DFT results

[RPBE at r²SCAN's lattice] diamond cubic Si, O_i-N_Si, charge +1, Cs symmetry, local vibrational mode: the 2nd highest of 3: harmonic frequency calculated in the 64-atom host supercell with one k-point = 619 1/cm